Relaxed structures from a DFT study of interstitial B at the Si core of the basal 30° Shockley partial in SiC (P63mc)

They can include metastable forms and reference structures, such as a clean host or a free molecule. Learned potentials proposed many of the starting structures, and made any amorphous part.

The defect in the perfect supercell (BC448Si448, charge +1), relaxed in r2SCAN:
897
Lattice="18.6574 -20.1532 -1.5388 18.6574 20.1532 1.5388 0 0 12.3107" pbc="T T T"
Si 18.749 -20.039 -1.38
Si 17.765 -17.61 0.027
C 17.77 -15.73 0.008
Si 15.989 -15.11 0.002
Si 21.329 -15.107 0.009
C 15.992 -13.226 0.001
C 21.324 -13.224 0.004
Si 14.214 -12.595 0
Si 19.547 -12.592 0.003
Si 24.877 -12.595 0.003
C 14.215 -10.702 0
C 19.546 -10.7 0.001
C 24.876 -10.702 0.001
Si 10.662 -10.078 0
Si 15.992 -10.076 0.001
Si 21.323 -10.075 0.002
Si 26.652 -10.078 0
C 10.662 -8.19 0
C 15.992 -8.189 0.001
C 21.322 -8.188 0.001
C 26.652 -8.19 -0.001
Si 7.11 -7.56 0.001
Si 12.439 -7.558 0.001
Si 17.769 -7.557 0.001
Si 23.099 -7.557 0
Si 28.427 -7.56 -0.002
C 7.109 -5.664 0.002
C 12.439 -5.664 0.001
C 17.769 -5.663 0
C 23.099 -5.663 -0.001
C 28.428 -5.664 -0.003
Si 5.336 -5.042 0.003
Si 10.664 -5.04 0.002
Si 15.993 -5.039 0.001
Si 21.322 -5.039 -0.001
Si 26.65 -5.04 -0.002
Si 31.974 -5.047 -0.004
C 5.334 -3.152 0.005
C 10.663 -3.151 0.003
C 15.993 -3.151 0.001
C 21.322 -3.15 -0.001
C 26.651 -3.151 -0.002
C 31.972 -3.155 -0.001
Si 3.564 -2.523 0.017
Si 8.889 -2.52 0.004
Si 14.217 -2.52 0.002
Si 19.545 -2.519 0
Si 24.874 -2.52 -0.002
Si 30.195 -2.522 -0.002
C 3.557 -0.629 0.032
C 8.886 -0.625 0.005
C 14.216 -0.625 0.002
C 19.546 -0.624 0
C 24.876 -0.625 -0.002
C 30.211 -0.627 -0.003
Si 5.342 0 0.013
Si 10.665 -0.001 0.004
Si 15.993 -0.001 0.001
Si 21.322 -0.001 -0.001
C 15.106 -15.744 1.537
C 20.436 -15.734 1.546
Si 18.66 -15.107 1.548
C 13.328 -13.229 1.538
C 18.658 -13.224 1.542
C 23.989 -13.226 1.542
Si 16.88 -12.593 1.54
Si 22.213 -12.592 1.543
C 11.55 -10.703 1.539
C 16.88 -10.701 1.54
C 22.211 -10.7 1.541
Si 13.327 -10.077 1.539
Si 18.657 -10.075 1.54
Si 23.988 -10.076 1.54
C 7.997 -8.19 1.539
C 13.327 -8.189 1.539
C 18.657 -8.188 1.54
C 23.987 -8.189 1.539
C 29.316 -8.191 1.537
Si 9.775 -7.559 1.539
Si 15.104 -7.557 1.539
Si 20.434 -7.557 1.539
Si 25.763 -7.558 1.538
C 9.775 -5.664 1.54
C 15.104 -5.663 1.54
C 20.434 -5.663 1.538
C 25.763 -5.664 1.537
C 31.091 -5.666 1.536
Si 8 -5.041 1.541
Si 13.328 -5.04 1.54
Si 18.657 -5.039 1.539
Si 23.986 -5.039 1.538
Si 29.313 -5.042 1.536
C 8 -3.151 1.543
C 13.328 -3.151 1.54
C 18.657 -3.15 1.539
C 23.987 -3.151 1.537
C 29.314 -3.153 1.537
Si 6.228 -2.52 1.546
Si 11.553 -2.52 1.542
Si 16.881 -2.519 1.54
Si 22.21 -2.519 1.538
Si 27.537 -2.52 1.537
Si 32.855 -2.525 1.538
C 11.551 -0.625 1.542
C 16.881 -0.625 1.54
C 22.211 -0.625 1.538
C 27.543 -0.626 1.536
C 32.908 -0.629 1.52
Si 8.003 0 1.546
Si 13.329 -0.001 1.541
Si 18.658 -0.001 1.539
Si 23.987 -0.001 1.537
Si 29.318 -0.001 1.534
C 7.998 1.888 1.544
C 13.328 1.887 1.54
C 18.658 1.888 1.538
C 23.988 1.888 1.537
C 29.32 1.886 1.535
C 34.662 1.876 1.531
Si 9.776 2.519 1.542
Si 15.105 2.518 1.539
Si 20.434 2.519 1.538
Si 25.764 2.519 1.536
Si 31.094 2.518 1.535
C 4.446 4.418 1.545
C 9.773 4.413 1.541
C 15.104 4.413 1.539
C 20.434 4.414 1.537
C 25.765 4.414 1.537
C 31.096 4.411 1.537
Si 7.998 5.038 1.542
Si 13.327 5.036 1.54
Si 18.658 5.037 1.538
Si 23.988 5.037 1.537
Si 29.317 5.037 1.537
C 7.996 6.926 1.541
C 13.326 6.926 1.539
C 18.657 6.927 1.537
C 23.988 6.927 1.537
C 29.319 6.925 1.538
Si 11.549 7.555 1.539
Si 16.88 7.556 1.537
Si 22.211 7.557 1.537
Si 27.542 7.556 1.538
C 11.548 9.45 1.538
C 16.88 9.454 1.536
C 22.211 9.454 1.537
C 27.543 9.451 1.538
Si 13.324 10.071 1.537
Si 18.657 10.075 1.535
Si 23.989 10.074 1.538
C 13.323 11.96 1.536
C 18.655 11.971 1.532
C 23.989 11.964 1.539
Si 15.097 12.586 1.536
Si 20.428 12.603 1.536
C 15.096 14.48 1.537
C 20.421 14.52 1.535
Si 18.642 15.137 1.512
Si 16.743 17.536 1.502
C 18.661 -18.255 1.554
Si 20.442 -17.624 1.555
C 0.939 -0.603 1.622
C 6.224 -0.625 1.55
Si 2.709 0.017 1.584
Si 34.69 -0.01 1.554
C 2.676 1.898 1.554
Si 4.456 2.528 1.551
C 18.672 17.125 1.562
Si 17.767 -17.625 3.09
C 17.769 -15.736 3.084
Si 15.991 -15.113 3.079
Si 21.326 -15.111 3.085
C 15.992 -13.227 3.078
C 21.323 -13.225 3.082
Si 14.214 -12.595 3.078
Si 19.547 -12.592 3.082
Si 24.878 -12.595 3.081
C 14.215 -10.702 3.078
C 19.546 -10.7 3.08
C 24.876 -10.701 3.079
Si 10.662 -10.078 3.077
Si 15.992 -10.076 3.078
Si 21.323 -10.075 3.08
Si 26.652 -10.078 3.078
C 10.662 -8.19 3.078
C 15.992 -8.189 3.078
C 21.322 -8.188 3.078
C 26.652 -8.19 3.077
Si 7.109 -7.559 3.078
Si 12.439 -7.558 3.078
Si 17.769 -7.557 3.079
Si 23.099 -7.557 3.078
Si 28.427 -7.56 3.076
C 7.109 -5.664 3.079
C 12.44 -5.664 3.079
C 17.769 -5.663 3.078
C 23.098 -5.663 3.077
C 28.427 -5.665 3.075
Si 5.335 -5.041 3.08
Si 10.664 -5.04 3.079
Si 15.992 -5.039 3.078
Si 21.322 -5.039 3.077
Si 26.65 -5.04 3.075
Si 31.978 -5.044 3.075
C 5.342 -3.151 3.086
C 10.664 -3.151 3.08
C 15.992 -3.151 3.079
C 21.322 -3.15 3.077
C 26.651 -3.151 3.075
C 31.98 -3.153 3.076
Si 3.575 -2.517 3.095
Si 8.89 -2.52 3.082
Si 14.217 -2.52 3.079
Si 19.545 -2.519 3.078
Si 24.874 -2.52 3.076
Si 30.201 -2.522 3.074
C 3.577 -0.622 3.109
C 8.888 -0.625 3.084
C 14.216 -0.625 3.08
C 19.546 -0.624 3.077
C 24.876 -0.625 3.075
C 30.217 -0.626 3.068
C 35.56 -0.63 3.086
Si 0.014 0.016 3.131
Si 5.35 0.002 3.095
Si 10.665 -0.001 3.082
Si 15.993 -0.001 3.079
Si 21.322 -0.001 3.077
Si 26.652 -0.001 3.074
Si 31.994 -0.002 3.069
C 5.338 1.89 3.088
C 10.663 1.887 3.081
C 15.992 1.888 3.078
C 21.323 1.888 3.076
C 26.654 1.888 3.075
C 31.988 1.884 3.072
Si 7.115 2.522 3.085
Si 12.44 2.518 3.08
Si 17.77 2.519 3.077
Si 23.099 2.519 3.076
Si 28.429 2.519 3.074
Si 33.76 2.515 3.077
C 7.11 4.415 3.082
C 12.439 4.413 3.079
C 17.769 4.414 3.077
C 23.1 4.414 3.076
C 28.43 4.413 3.075
Si 5.336 5.042 3.084
Si 10.663 5.037 3.08
Si 15.992 5.037 3.077
Si 21.323 5.037 3.076
Si 26.653 5.037 3.076
Si 31.983 5.037 3.076
C 10.661 6.925 3.079
C 15.992 6.927 3.076
C 21.322 6.928 3.076
C 26.654 6.926 3.076
Si 8.885 7.557 3.079
Si 14.215 7.556 3.077
Si 19.546 7.557 3.075
Si 24.877 7.557 3.076
Si 30.207 7.556 3.077
C 8.883 9.451 3.078
C 14.216 9.453 3.076
C 19.545 9.455 3.074
C 24.877 9.452 3.076
Si 10.66 10.073 3.077
Si 15.993 10.075 3.076
Si 21.322 10.078 3.074
Si 26.654 10.074 3.077
C 15.994 11.969 3.075
C 21.32 11.973 3.072
Si 12.434 12.591 3.075
Si 17.77 12.602 3.068
Si 23.101 12.595 3.076
C 17.771 14.519 3.061
C 23.098 14.492 3.078
Si 15.979 15.095 3.079
Si 21.325 15.118 3.083
C 15.978 16.989 3.092
C 21.34 17.009 3.096
Si 19.583 17.651 3.136
Si 18.655 -20.152 4.625
C 18.658 -18.264 4.625
Si 20.436 -17.631 4.626
C 15.103 -15.739 4.616
C 20.435 -15.739 4.623
Si 18.659 -15.111 4.622
C 13.327 -13.228 4.616
C 18.658 -13.226 4.62
C 23.988 -13.227 4.62
Si 16.88 -12.594 4.618
Si 22.212 -12.594 4.62
C 11.55 -10.702 4.616
C 16.88 -10.702 4.617
C 22.211 -10.701 4.619
Si 13.327 -10.078 4.617
Si 18.657 -10.076 4.618
Si 23.988 -10.077 4.618
C 7.997 -8.19 4.616
C 13.327 -8.19 4.617
C 18.657 -8.189 4.617
C 23.987 -8.189 4.616
C 29.317 -8.19 4.614
Si 9.775 -7.559 4.617
Si 15.104 -7.558 4.617
Si 20.434 -7.557 4.617
Si 25.763 -7.558 4.615
C 9.775 -5.664 4.618
C 15.104 -5.663 4.617
C 20.434 -5.663 4.616
C 25.762 -5.664 4.614
C 31.093 -5.665 4.612
Si 8 -5.041 4.618
Si 13.328 -5.04 4.618
Si 18.657 -5.039 4.617
Si 23.986 -5.039 4.615
Si 29.314 -5.041 4.613
C 8.003 -3.152 4.621
C 13.328 -3.151 4.618
C 18.657 -3.15 4.617
C 23.986 -3.151 4.614
C 29.317 -3.152 4.613
Si 6.231 -2.52 4.624
Si 11.553 -2.52 4.62
Si 16.881 -2.519 4.617
Si 22.209 -2.519 4.615
Si 27.538 -2.52 4.613
Si 32.87 -2.523 4.615
C 0.9 -0.623 4.643
C 6.229 -0.625 4.632
C 11.55 -0.625 4.621
C 16.881 -0.625 4.617
C 22.211 -0.624 4.615
C 27.544 -0.625 4.611
C 32.876 -0.627 4.609
Si 2.678 0.004 4.64
Si 8.005 0 4.626
Si 13.329 -0.001 4.619
Si 18.658 -0.001 4.616
Si 23.987 -0.001 4.614
Si 29.32 -0.002 4.609
Si 34.648 -0.002 4.619
C 2.67 1.89 4.628
C 7.999 1.888 4.623
C 13.327 1.887 4.618
C 18.658 1.888 4.616
C 23.988 1.888 4.614
C 29.32 1.886 4.612
C 34.651 1.886 4.615
Si 4.449 2.523 4.626
Si 9.777 2.519 4.621
Si 15.105 2.518 4.617
Si 20.434 2.519 4.615
Si 25.764 2.519 4.614
Si 31.094 2.518 4.612
C 4.444 4.415 4.622
C 9.774 4.413 4.619
C 15.104 4.413 4.616
C 20.434 4.414 4.615
C 25.765 4.414 4.614
C 31.097 4.412 4.614
Si 7.999 5.038 4.621
Si 13.327 5.036 4.617
Si 18.658 5.037 4.615
Si 23.988 5.037 4.615
Si 29.318 5.037 4.614
C 7.996 6.926 4.619
C 13.327 6.926 4.616
C 18.657 6.927 4.614
C 23.988 6.927 4.615
C 29.319 6.925 4.615
Si 11.55 7.556 4.617
Si 16.881 7.556 4.615
Si 22.211 7.558 4.614
Si 27.542 7.556 4.615
C 11.549 9.45 4.616
C 16.881 9.453 4.614
C 22.211 9.455 4.613
C 27.542 9.451 4.616
Si 13.325 10.072 4.615
Si 18.656 10.077 4.612
Si 23.989 10.075 4.615
C 13.325 11.962 4.614
C 18.656 11.972 4.608
C 23.988 11.965 4.615
Si 15.1 12.589 4.615
Si 20.435 12.597 4.615
C 15.1 14.485 4.616
C 20.434 14.494 4.616
Si 18.661 15.117 4.615
C 18.663 17.008 4.631
Si 16.888 17.629 4.628
C 30.205 -0.626 6.148
Si 31.978 -0.003 6.147
Si 17.767 12.592 6.149
C 17.767 14.489 6.145
Si 17.764 -17.63 6.156
C 17.769 -15.739 6.16
Si 15.99 -15.114 6.156
Si 21.325 -15.114 6.161
C 15.992 -13.228 6.156
C 21.323 -13.228 6.159
Si 14.214 -12.595 6.155
Si 19.546 -12.594 6.158
Si 24.877 -12.596 6.158
C 14.215 -10.702 6.156
C 19.546 -10.701 6.157
C 24.876 -10.702 6.157
Si 10.662 -10.078 6.155
Si 15.992 -10.077 6.156
Si 21.322 -10.076 6.157
Si 26.652 -10.078 6.156
C 10.662 -8.19 6.156
C 15.992 -8.189 6.156
C 21.322 -8.189 6.156
C 26.651 -8.19 6.154
Si 7.11 -7.56 6.155
Si 12.439 -7.558 6.156
Si 17.769 -7.557 6.156
Si 23.098 -7.557 6.155
Si 28.427 -7.56 6.153
C 7.11 -5.664 6.157
C 12.439 -5.664 6.157
C 17.769 -5.663 6.156
C 23.098 -5.663 6.154
C 28.426 -5.665 6.151
Si 5.336 -5.041 6.156
Si 10.664 -5.04 6.157
Si 15.992 -5.039 6.156
Si 21.322 -5.039 6.155
Si 26.649 -5.04 6.152
Si 31.98 -5.042 6.15
C 5.338 -3.151 6.159
C 10.664 -3.151 6.159
C 15.993 -3.151 6.156
C 21.322 -3.15 6.154
C 26.65 -3.151 6.151
C 31.984 -3.153 6.152
Si 3.566 -2.52 6.16
Si 8.89 -2.52 6.16
Si 14.217 -2.52 6.157
Si 19.545 -2.519 6.155
Si 24.873 -2.519 6.152
Si 30.204 -2.522 6.151
C 3.56 -0.625 6.176
C 8.886 -0.625 6.165
C 14.216 -0.625 6.158
C 19.546 -0.624 6.155
C 24.876 -0.625 6.152
C 35.539 -0.627 6.151
Si 5.337 0 6.168
Si 10.664 -0.001 6.161
Si 15.993 -0.001 6.156
Si 21.322 -0.001 6.154
Si 26.652 -0.001 6.151
C 5.333 1.888 6.164
C 10.662 1.887 6.16
C 15.993 1.888 6.156
C 21.323 1.888 6.154
C 26.654 1.887 6.152
C 31.983 1.886 6.151
Si 7.112 2.52 6.162
Si 12.44 2.518 6.158
Si 17.77 2.519 6.155
Si 23.099 2.519 6.153
Si 28.429 2.518 6.151
Si 33.757 2.522 6.152
C 7.108 4.413 6.159
C 12.439 4.413 6.156
C 17.769 4.414 6.154
C 23.1 4.414 6.153
C 28.431 4.413 6.153
Si 5.333 5.039 6.161
Si 10.663 5.037 6.158
Si 15.992 5.036 6.155
Si 21.323 5.037 6.154
Si 26.653 5.037 6.153
Si 31.982 5.039 6.154
C 10.661 6.925 6.156
C 15.992 6.925 6.154
C 21.323 6.927 6.153
C 26.654 6.926 6.154
Si 8.885 7.557 6.157
Si 14.215 7.555 6.155
Si 19.546 7.556 6.152
Si 24.877 7.556 6.154
Si 30.206 7.557 6.155
C 8.883 9.451 6.156
C 14.215 9.45 6.154
C 19.546 9.453 6.15
C 24.877 9.452 6.154
Si 10.66 10.074 6.155
Si 15.991 10.072 6.153
Si 21.323 10.075 6.152
Si 26.654 10.074 6.154
C 15.991 11.963 6.152
C 21.323 11.965 6.152
Si 12.435 12.592 6.153
Si 23.101 12.594 6.154
C 23.101 14.49 6.156
Si 15.988 15.11 6.154
Si 21.327 15.113 6.157
C 15.992 17 6.155
C 21.328 17.005 6.162
Si 19.552 17.635 6.166
C 18.657 -18.27 7.699
Si 20.434 -17.634 7.7
C 15.104 -15.741 7.695
C 20.434 -15.743 7.701
Si 18.658 -15.113 7.697
C 13.327 -13.228 7.694
C 18.658 -13.228 7.697
C 23.987 -13.229 7.698
Si 16.88 -12.595 7.695
Si 22.212 -12.594 7.697
C 11.55 -10.702 7.694
C 16.88 -10.702 7.695
C 22.211 -10.701 7.696
Si 13.327 -10.078 7.694
Si 18.657 -10.076 7.696
Si 23.988 -10.077 7.695
C 7.997 -8.19 7.694
C 13.327 -8.19 7.695
C 18.657 -8.189 7.695
C 23.987 -8.189 7.694
C 29.315 -8.191 7.692
Si 9.774 -7.559 7.695
Si 15.104 -7.558 7.695
Si 20.434 -7.557 7.695
Si 25.763 -7.558 7.693
C 9.774 -5.664 7.696
C 15.104 -5.663 7.695
C 20.434 -5.663 7.694
C 25.763 -5.664 7.692
C 31.089 -5.667 7.686
Si 7.999 -5.041 7.696
Si 13.328 -5.04 7.696
Si 18.657 -5.039 7.694
Si 23.986 -5.039 7.693
Si 29.312 -5.042 7.689
C 7.999 -3.151 7.698
C 13.328 -3.151 7.696
C 18.657 -3.15 7.694
C 23.987 -3.15 7.692
C 29.311 -3.153 7.686
Si 6.226 -2.521 7.698
Si 11.553 -2.52 7.697
Si 16.881 -2.519 7.695
Si 22.21 -2.519 7.693
Si 27.535 -2.52 7.689
Si 32.876 -2.524 7.691
C 0.887 -0.634 7.695
C 6.213 -0.626 7.71
C 11.551 -0.625 7.699
C 16.881 -0.625 7.695
C 22.211 -0.624 7.693
C 27.539 -0.626 7.689
C 32.865 -0.627 7.685
Si 2.662 -0.001 7.708
Si 7.997 -0.001 7.704
Si 13.329 -0.001 7.697
Si 18.658 -0.001 7.694
Si 23.988 -0.001 7.692
Si 29.313 -0.001 7.687
Si 34.635 0 7.675
C 2.664 1.885 7.704
C 7.995 1.887 7.701
C 13.328 1.887 7.696
C 18.658 1.888 7.694
C 23.988 1.888 7.692
C 29.318 1.887 7.69
C 34.646 1.889 7.69
Si 4.444 2.519 7.701
Si 9.775 2.518 7.698
Si 15.105 2.518 7.695
Si 20.435 2.519 7.693
Si 25.764 2.519 7.691
Si 31.092 2.519 7.689
C 4.442 4.412 7.699
C 9.773 4.412 7.697
C 15.104 4.413 7.694
C 20.435 4.414 7.693
C 25.765 4.413 7.692
C 31.096 4.413 7.692
Si 7.997 5.037 7.698
Si 13.327 5.036 7.695
Si 18.658 5.036 7.693
Si 23.988 5.037 7.692
Si 29.317 5.037 7.692
C 7.996 6.925 7.697
C 13.326 6.924 7.694
C 18.658 6.926 7.692
C 23.988 6.926 7.692
C 29.319 6.925 7.693
Si 11.55 7.555 7.695
Si 16.881 7.554 7.692
Si 22.212 7.556 7.692
Si 27.541 7.556 7.693
C 16.88 9.449 7.691
C 11.549 9.45 7.694
C 22.211 9.452 7.691
C 27.542 9.451 7.694
Si 13.325 10.072 7.692
Si 18.657 10.071 7.689
Si 23.989 10.074 7.692
C 13.325 11.962 7.691
C 18.657 11.961 7.686
C 23.989 11.964 7.693
Si 15.1 12.592 7.691
Si 20.434 12.591 7.691
C 15.101 14.489 7.69
C 20.434 14.489 7.692
Si 18.655 15.107 7.685
C 18.655 16.997 7.683
Si 16.877 17.629 7.703
Si 17.762 -17.63 9.227
C 17.77 -15.742 9.238
Si 15.99 -15.114 9.234
Si 21.326 -15.11 9.236
C 15.992 -13.229 9.234
C 21.323 -13.226 9.236
Si 14.214 -12.596 9.233
Si 19.546 -12.593 9.235
Si 24.877 -12.596 9.235
C 14.215 -10.702 9.233
C 19.546 -10.701 9.234
C 24.876 -10.702 9.234
Si 10.662 -10.078 9.233
Si 15.992 -10.077 9.234
Si 21.323 -10.076 9.234
Si 26.652 -10.078 9.233
C 10.662 -8.19 9.233
C 15.992 -8.189 9.234
C 21.322 -8.189 9.233
C 26.651 -8.19 9.232
Si 7.11 -7.56 9.233
Si 12.439 -7.558 9.234
Si 17.769 -7.557 9.234
Si 23.099 -7.557 9.233
Si 28.427 -7.56 9.231
C 7.109 -5.664 9.235
C 12.439 -5.664 9.234
C 17.769 -5.663 9.233
C 23.099 -5.663 9.232
C 28.427 -5.664 9.229
Si 5.335 -5.043 9.233
Si 10.664 -5.04 9.235
Si 15.993 -5.039 9.234
Si 21.322 -5.039 9.232
Si 26.65 -5.04 9.23
Si 31.972 -5.047 9.223
C 5.336 -3.152 9.236
C 10.663 -3.151 9.236
C 15.993 -3.151 9.234
C 21.322 -3.15 9.232
C 26.651 -3.151 9.23
C 31.965 -3.156 9.217
Si 3.567 -2.524 9.227
Si 8.888 -2.52 9.237
Si 14.217 -2.52 9.235
Si 19.546 -2.519 9.233
Si 24.874 -2.519 9.231
Si 30.193 -2.522 9.222
C 8.885 -0.626 9.24
C 14.216 -0.625 9.235
C 19.546 -0.624 9.233
C 24.876 -0.625 9.231
C 30.2 -0.627 9.226
C 35.524 -0.62 9.21
Si 5.324 -0.001 9.25
Si 10.664 -0.002 9.237
Si 15.993 -0.001 9.234
Si 21.323 -0.001 9.232
Si 26.652 -0.001 9.23
Si 31.972 -0.002 9.219
Si 37.288 0.003 9.203
C 5.327 1.885 9.242
C 10.662 1.887 9.237
C 15.993 1.888 9.233
C 21.323 1.888 9.232
C 26.654 1.887 9.23
C 31.983 1.886 9.229
Si 7.109 2.518 9.239
Si 12.44 2.518 9.235
Si 17.77 2.519 9.233
Si 23.1 2.519 9.231
Si 28.429 2.518 9.23
Si 33.755 2.521 9.227
C 7.106 4.412 9.237
C 12.438 4.413 9.234
C 17.77 4.414 9.232
C 23.1 4.414 9.231
C 28.431 4.412 9.231
Si 5.332 5.037 9.237
Si 10.662 5.036 9.235
Si 15.992 5.036 9.232
Si 21.323 5.037 9.231
Si 26.653 5.037 9.231
Si 31.982 5.038 9.232
C 10.661 6.925 9.234
C 15.992 6.925 9.232
C 21.323 6.927 9.231
C 26.654 6.926 9.232
Si 8.885 7.556 9.235
Si 14.214 7.554 9.232
Si 19.546 7.555 9.231
Si 24.877 7.556 9.231
Si 30.206 7.557 9.232
C 14.213 9.448 9.231
C 8.883 9.45 9.233
C 19.546 9.452 9.23
C 24.877 9.452 9.232
Si 10.659 10.073 9.232
Si 15.99 10.068 9.229
Si 21.323 10.072 9.23
Si 26.654 10.074 9.232
C 15.989 11.955 9.226
C 21.323 11.962 9.229
Si 12.433 12.591 9.228
Si 17.763 12.583 9.222
Si 23.102 12.592 9.231
C 17.76 14.474 9.214
C 23.102 14.488 9.233
Si 15.988 15.116 9.228
Si 21.327 15.107 9.229
C 21.331 17 9.231
Si 19.555 17.62 9.201
C 3.526 -0.628 9.265
C 16.001 17.006 9.251
Si 34.626 0.002 10.729
Si 18.656 15.078 10.738
C 18.667 16.952 10.707
C 18.665 -18.224 10.788
Si 20.459 -17.61 10.787
C 15.106 -15.743 10.774
C 20.438 -15.73 10.779
Si 18.658 -15.109 10.776
C 13.328 -13.229 10.772
C 18.658 -13.226 10.774
C 23.988 -13.227 10.774
Si 16.88 -12.594 10.773
Si 22.213 -12.593 10.775
C 11.55 -10.703 10.771
C 16.881 -10.701 10.773
C 22.211 -10.701 10.773
Si 13.327 -10.077 10.772
Si 18.657 -10.076 10.773
Si 23.988 -10.077 10.773
C 7.997 -8.189 10.772
C 13.327 -8.19 10.772
C 18.657 -8.189 10.773
C 23.987 -8.189 10.772
C 29.316 -8.191 10.77
Si 9.774 -7.559 10.772
Si 15.104 -7.557 10.772
Si 20.434 -7.557 10.772
Si 25.763 -7.558 10.771
C 9.774 -5.664 10.773
C 15.104 -5.663 10.773
C 20.434 -5.663 10.771
C 25.763 -5.664 10.77
C 31.091 -5.666 10.766
Si 7.999 -5.041 10.774
Si 13.328 -5.04 10.773
Si 18.657 -5.039 10.772
Si 23.986 -5.039 10.771
Si 29.313 -5.042 10.768
C 7.998 -3.151 10.776
C 13.328 -3.151 10.774
C 18.657 -3.15 10.772
C 23.987 -3.151 10.77
C 29.314 -3.152 10.767
Si 6.224 -2.521 10.777
Si 11.553 -2.52 10.775
Si 16.881 -2.519 10.773
Si 22.21 -2.519 10.771
Si 27.536 -2.52 10.769
Si 32.83 -2.533 10.755
C 0.812 -0.668 10.794
C 6.217 -0.626 10.782
C 11.551 -0.625 10.775
C 16.881 -0.625 10.773
C 22.211 -0.624 10.771
C 27.541 -0.626 10.77
C 32.861 -0.635 10.758
Si 2.663 -0.009 10.825
Si 7.999 -0.001 10.778
Si 13.329 -0.001 10.774
Si 18.658 -0.001 10.772
Si 23.987 -0.001 10.77
Si 29.316 -0.002 10.768
C 2.653 1.876 10.786
C 7.996 1.886 10.777
C 13.327 1.887 10.774
C 18.658 1.888 10.771
C 23.988 1.888 10.77
C 29.319 1.886 10.769
C 34.649 1.883 10.771
Si 4.444 2.515 10.779
Si 9.775 2.518 10.775
Si 15.105 2.518 10.772
Si 20.434 2.519 10.771
Si 25.764 2.519 10.769
Si 31.093 2.518 10.768
C 4.44 4.409 10.778
C 9.773 4.412 10.774
C 15.104 4.413 10.772
C 20.435 4.414 10.77
C 25.765 4.413 10.77
C 31.096 4.412 10.771
Si 7.997 5.037 10.775
Si 13.327 5.036 10.773
Si 18.658 5.037 10.771
Si 23.988 5.037 10.77
Si 29.317 5.037 10.77
C 7.996 6.925 10.774
C 13.326 6.925 10.772
C 18.658 6.926 10.77
C 23.988 6.927 10.77
C 29.319 6.925 10.771
Si 11.549 7.555 10.772
Si 16.88 7.554 10.77
Si 22.211 7.557 10.771
Si 27.542 7.556 10.771
C 11.547 9.449 10.771
C 16.88 9.45 10.769
C 22.21 9.454 10.771
C 27.542 9.451 10.771
Si 13.323 10.07 10.77
Si 18.656 10.072 10.768
Si 23.989 10.073 10.771
C 13.321 11.959 10.768
C 18.655 11.965 10.766
C 23.988 11.963 10.771
Si 15.096 12.582 10.761
Si 20.436 12.586 10.767
C 15.091 14.473 10.754
C 20.438 14.481 10.768
Si 16.91 17.641 10.825
Si 19.584 17.536 12.18
C 35.59 -0.668 12.251
Si 26.652 -0.001 12.308
Si 31.986 -0.003 12.302
C 5.331 1.887 12.319
C 10.662 1.887 12.314
C 15.993 1.888 12.311
C 21.323 1.888 12.309
C 26.654 1.887 12.308
C 31.987 1.884 12.307
Si 7.112 2.52 12.316
Si 12.44 2.518 12.312
Si 17.77 2.519 12.31
Si 23.099 2.519 12.309
Si 28.429 2.519 12.308
Si 33.758 2.518 12.309
C 7.108 4.413 12.314
C 12.438 4.413 12.312
C 17.769 4.414 12.31
C 23.1 4.414 12.309
C 28.431 4.413 12.309
Si 5.333 5.039 12.315
Si 10.662 5.036 12.312
Si 15.992 5.036 12.31
Si 21.323 5.037 12.309
Si 26.652 5.037 12.309
Si 31.983 5.037 12.31
C 10.661 6.925 12.312
C 15.992 6.926 12.31
C 21.323 6.927 12.309
C 26.654 6.926 12.309
Si 8.885 7.556 12.312
Si 14.215 7.555 12.31
Si 19.546 7.556 12.309
Si 24.877 7.556 12.309
Si 30.207 7.557 12.31
C 8.883 9.451 12.311
C 14.214 9.45 12.309
C 19.545 9.454 12.308
C 24.877 9.452 12.31
Si 10.659 10.073 12.31
Si 15.991 10.072 12.307
Si 21.322 10.075 12.31
Si 26.654 10.074 12.31
C 15.989 11.964 12.305
C 21.321 11.969 12.312
Si 12.434 12.59 12.307
Si 17.765 12.592 12.304
Si 23.103 12.59 12.31
C 17.759 14.5 12.293
C 23.104 14.486 12.312
Si 15.961 15.078 12.291
Si 21.333 15.096 12.304
C 15.924 16.952 12.283
C 21.345 16.99 12.311
B 18.225 18.617 13.106
